When the first-formed intermediate in the aqueous reaction of H$_2$F$_3$⁻ with the SiO$_2$ model cluster Si(OH)$_3$-OSiH$_3$ that breaks the silicon–oxygen bond (3 further explicit waters, etchant at 1 mol/L, associative path; at this point: adduct) is calculated with ωB97M-V/SMD//B3LYP-D4, the Wiberg bond index of the Si–O bond to the leaving group is 0.68, the IAO-derived charge of the silicon center is 1.92 e, the charge of the departing O atom in the intrinsic atomic orbital basis is -1.03 e and the Wiberg bond order of the new Si–F bond is 0.50.
When the first intermediate in the aqueous cleavage of the Si-O bond of Si(OH)-O at a corner of the prism Si6O9, on the edge between its two triangles, whose other corners bear H (a cluster model of SiO2) by HF2⁻ (3 further explicit waters, etchant at 1 mol/L, associative path; at this point: adduct) is calculated with ωB97M-V/SMD//B3LYP-D4, the Wiberg bond index of the Si–O bond to the leaving group is 0.64, the IAO-derived charge of the silicon center is 1.91 e, the charge of the departing O atom in the intrinsic atomic orbital basis is -1.01 e and the Wiberg bond order of the new Si–F bond is 0.50.
When the fourth transition state in the aqueous cleavage of the Si-O bond of SiF3-OSi(OH)3 (a cluster model of SiO2) by HF with H3PO4 (3 further explicit waters, etchant at 1 mol/L, its parts already together, associative path; at this point: H transfer) is calculated with ωB97M-V/SMD//B3LYP-D4, the Wiberg bond index of the Si–O bond to the leaving group is 0.36, the IAO-derived charge of the silicon center is 1.99 e and the charge of the departing O atom in the intrinsic atomic orbital basis is -0.83 e.
When the first intermediate in the aqueous cleavage of the Si-O bond of Si(OH)F2-OSiH3 (a cluster model of SiO2) by F⁻ with NH4⁺ (3 further explicit waters, etchant at 1 mol/L, its parts already together, associative path; at this point: adduct) is calculated with ωB97M-V/SMD//B3LYP-D4, the Wiberg bond index of the Si–O bond to the leaving group is 0.64, the IAO-derived charge of the silicon center is 1.99 e and the charge of the departing O atom in the intrinsic atomic orbital basis is -1.02 e.
When the first transition state in the aqueous cleavage of the Si-O bond of Si(CH2Cl)(OH)2-OSiH3 (a cluster model of a low-k film or a silane's monolayer) by HF with H3O⁺ (3 further explicit waters, etchant at 1 mol/L, its parts already together, associative path; at this point: Si-F forms and 3 H transfers) is calculated with ωB97M-V/SMD//B3LYP-D4, the Wiberg bond index of the Si–O bond to the leaving group is 0.75, the IAO-derived charge of the silicon center is 1.82 e, the charge of the departing O atom in the intrinsic atomic orbital basis is -1.00 e and the Wiberg bond index of the forming Si–F bond is 0.20.
We ran ωB97M-V/SMD//B3LYP-D4 on the first intermediate in the aqueous cleavage of the Si-O bond of Si(OH)2F-OSi(OH)3 (a cluster model of SiO2) by water (helped by H2SO4) (3 further explicit waters, etchant at 1 mol/L, its parts already together, associative path; at this point: adduct) and found that its Wiberg bond index of the Si–O bond to the leaving group is 0.67, its IAO-derived charge of the silicon center is 1.94 e and its charge of the departing O atom in the intrinsic atomic orbital basis is -1.02 e.
When the first intermediate in the aqueous cleavage of the Si-O bond of SiF2-O in the ring SiF2O(SiH2O) (a cluster model of strained SiO2) by HF2⁻ (3 further explicit waters, etchant at 1 mol/L, associative path; at this point: adduct) is calculated with ωB97M-V/SMD//B3LYP-D4, the Wiberg bond index of the Si–O bond to the leaving group is 0.66, the IAO-derived charge of the silicon center is 1.97 e and the charge of the departing O atom in the intrinsic atomic orbital basis is -1.05 e.
When the first transition state for Si-O bond cleavage by F⁻ in the SiO$_2$ cluster model Si(OH)$_2$F-OSiH$_3$ in water (3 further explicit waters, etchant at 1 mol/L, associative path; at this point: Si-F forms) is calculated with ωB97M-V/SMD//B3LYP-D4, the Wiberg bond index of the Si–O bond to the leaving group is 0.70, the IAO-derived charge of the silicon center is 1.96 e, the charge of the departing O atom in the intrinsic atomic orbital basis is -1.02 e and the Wiberg bond index of the forming Si–F bond is 0.17.
When the second transition state in the aqueous cleavage of the Si-O bond of Si(OSiH3)(OH)2-OSiH3 (a cluster model of SiO2) by water (helped by H2PO4⁻) (3 further explicit waters, etchant at 1 mol/L, associative path; at this point: H transfer) is calculated with ωB97M-V/SMD//B3LYP-D4, the Wiberg bond index of the Si–O bond to the leaving group is 0.54, the IAO-derived charge of the silicon center is 1.85 e and the charge of the departing O atom in the intrinsic atomic orbital basis is -1.01 e.
We ran ωB97M-V/SMD//B3LYP-D4 on the first transition state in the aqueous cleavage of the Si-O bond of Si(OSiH3)2(CH3)-OSiH3 (a cluster model of a low-k organosilicate) by H3PO4 (3 further explicit waters, etchant at 1 mol/L, associative path; at this point: Si-O forms) and found that its Wiberg bond index of the Si–O bond to the leaving group is 0.58, its IAO-derived charge of the silicon center is 1.76 e, its charge of the departing O atom in the intrinsic atomic orbital basis is -1.02 e and its Wiberg bond index of the forming Si–O bond is 0.30.
We ran ωB97M-V/SMD//B3LYP-D4 on the second transition state in the aqueous cleavage of the Si-O bond of SiF3-OSi(CH3)3 (a cluster model of a silylated oxide or low-k film) by HF (3 further explicit waters, etchant at 1 mol/L, associative path; at this point: Si-O forms and 2 H transfers) and found that its Wiberg bond index of the Si–O bond to the leaving group is 0.62, its IAO-derived charge of the silicon center is 2.03 e, its charge of the departing O atom in the intrinsic atomic orbital basis is -0.96 e and its Wiberg bond index of the forming Si–O bond is 0.07.
We ran ωB97M-V/SMD//B3LYP-D4 on the second transition state in the aqueous cleavage of the Si-O bond of Si(NH2)3-OSiH3 (a cluster model of silicon oxynitride) by OH⁻ (3 further explicit waters, etchant at 1 mol/L, associative path; at this point: Si-O breaks) and found that its Wiberg bond index of the Si–O bond to the leaving group is 0.16, its IAO-derived charge of the silicon center is 1.77 e and its charge of the departing O atom in the intrinsic atomic orbital basis is -1.09 e.
We ran ωB97M-V/SMD//B3LYP-D4 on the first intermediate in the aqueous cleavage of the Si-O bond of SiF3-OSi(OH)3 (a cluster model of SiO2) by water (helped by NH3) (3 further explicit waters, etchant at 1 mol/L, associative path; at this point: adduct) and found that its Wiberg bond index of the Si–O bond to the leaving group is 0.72, its IAO-derived charge of the silicon center is 2.04 e and its charge of the departing O atom in the intrinsic atomic orbital basis is -1.03 e.
When the first intermediate in the aqueous cleavage of the Si-O bond of Si(OH)3-OH by HF2⁻ (3 further explicit waters, etchant at 1 mol/L, associative path; at this point: adduct) is calculated with ωB97M-V/SMD//B3LYP-D4, the Wiberg bond index of the Si–O bond to the leaving group is 0.54, the IAO-derived charge of the silicon center is 1.91 e, the charge of the departing O atom in the intrinsic atomic orbital basis is -0.85 e and the Wiberg bond order of the new Si–F bond is 0.47.
We ran ωB97M-V/SMD//B3LYP-D4 on the intermediate in the aqueous cleavage of the Si-O bond of Si(CH2NH2)(OH)2-OSiH3 (a cluster model of a low-k film or a silane's monolayer) by HF (3 further explicit waters, etchant at 1 mol/L, associative path; at this point: adduct) and found that its Wiberg bond index of the Si–O bond to the leaving group is 0.51, its IAO-derived charge of the silicon center is 1.82 e, its charge of the departing O atom in the intrinsic atomic orbital basis is -1.03 e and its Wiberg bond order of the new Si–F bond is 0.46.
When the first intermediate in the aqueous cleavage of the Si-O bond of SiF3-OSi(OH)3 (a cluster model of SiO2) by HCl (3 further explicit waters, etchant at 1 mol/L, its parts already together, associative path; at this point: adduct) is calculated with ωB97M-V/SMD//B3LYP-D4, the Wiberg bond index of the Si–O bond to the leaving group is 0.59, the IAO-derived charge of the silicon center is 1.87 e, the charge of the departing O atom in the intrinsic atomic orbital basis is -1.03 e and the Wiberg bond order of the new Si–Cl bond is 0.53.
When the fourth intermediate in the aqueous cleavage of the Si-O bond of Si(OH)3-OGa(OH)2(H2O) (a cluster model of a silicate of Ga) by HF with H3O⁺ (3 further explicit waters, etchant at 1 mol/L, its parts already together, associative path; at this point: adduct) is calculated with ωB97M-V/SMD//B3LYP-D4, the Wiberg bond index of the Si–O bond to the leaving group is 0.44, the IAO-derived charge of the silicon center is 1.93 e, the charge of the departing O atom in the intrinsic atomic orbital basis is -0.83 e and the Wiberg bond order of the new Si–F bond is 0.51.
When intermediate 1 in the scission of the Si-O bond of SiO$_2$ (cluster model Si(OH)$_3$-OSiH$_3$) by HF in an aqueous medium (3 further explicit waters, etchant at 1 mol/L, associative path; at this point: adduct) is calculated with ωB97M-V/SMD//B3LYP-D4, the Wiberg bond index of the Si–O bond to the leaving group is 0.67, the IAO-derived charge of the silicon center is 1.91 e, the charge of the departing O atom in the intrinsic atomic orbital basis is -1.03 e and the Wiberg bond order of the new Si–F bond is 0.47.
We ran ωB97M-V/SMD//B3LYP-D4 on the first intermediate in the aqueous cleavage of the Si-O bond of Si(NH2)(OH)2-OSiH3 (a cluster model of silicon oxynitride) by acid hydrolysis with H3O⁺ (3 further explicit waters, etchant at 1 mol/L, associative path; at this point: adduct) and found that its Wiberg bond index of the Si–O bond to the leaving group is 0.68, its IAO-derived charge of the silicon center is 1.88 e and its charge of the departing O atom in the intrinsic atomic orbital basis is -1.03 e.
We ran ωB97M-V/SMD//B3LYP-D4 on the third transition state in the aqueous cleavage of the Si-O bond of SiF3-OSi(OSiH3)3 (a cluster model of SiO2) by H3PO4 (3 further explicit waters, etchant at 1 mol/L, associative path; at this point: Si-O breaks) and found that its Wiberg bond index of the Si–O bond to the leaving group is 0.21, its IAO-derived charge of the silicon center is 2.09 e and its charge of the departing O atom in the intrinsic atomic orbital basis is -0.87 e.
We ran ωB97M-V/SMD//B3LYP-D4 on intermediate 1 in the scission of the Si-O bond of SiO$_2$ (cluster model SiF$_3$-OSi(OH)$_2$F) by H$_3$PO$_4$ in an aqueous medium (3 further explicit waters, etchant at 1 mol/L, associative path; at this point: adduct) and found that its Wiberg bond index of the Si–O bond to the leaving group is 0.68, its IAO-derived charge of the silicon center is 2.04 e and its charge of the departing O atom in the intrinsic atomic orbital basis is -1.03 e.
When the intermediate in the aqueous cleavage of the Si-O bond of Si(OSiH3)2F-OSiH3 (a cluster model of SiO2) by water (helped by HF) (3 further explicit waters, etchant at 1 mol/L, associative path; at this point: adduct) is calculated with ωB97M-V/SMD//B3LYP-D4, the Wiberg bond index of the Si–O bond to the leaving group is 0.66, the IAO-derived charge of the silicon center is 1.91 e and the charge of the departing O atom in the intrinsic atomic orbital basis is -1.00 e.
We ran ωB97M-V/SMD//B3LYP-D4 on the second transition state in the aqueous cleavage of the Si-O bond of Si(OH)3-OPO(OH)2 (a cluster model of phosphosilicate glass) by F⁻ (3 further explicit waters, etchant at 1 mol/L, associative path; at this point: Si-O breaks) and found that its Wiberg bond index of the Si–O bond to the leaving group is 0.21, its IAO-derived charge of the silicon center is 1.95 e and its charge of the departing O atom in the intrinsic atomic orbital basis is -1.02 e.
We ran ωB97M-V/SMD//B3LYP-D4 on the second transition state in the aqueous cleavage of the Si-O bond of Si(CH3)(OH)2-OSiH3 (a cluster model of a low-k organosilicate) by HCl (3 further explicit waters, etchant at 1 mol/L, its parts already together, associative path; at this point: Si-O breaks) and found that its Wiberg bond index of the Si–O bond to the leaving group is 0.21, its IAO-derived charge of the silicon center is 1.66 e and its charge of the departing O atom in the intrinsic atomic orbital basis is -0.88 e.